We ran HSE06 hybrid DFT on GdSBr in P4/nmm and found that its net magnetization is 2.33 μB/atom. We ran r2SCAN meta-GGA on MnF2 in #139 and found that its net magnetization is 0.00 μB/atom.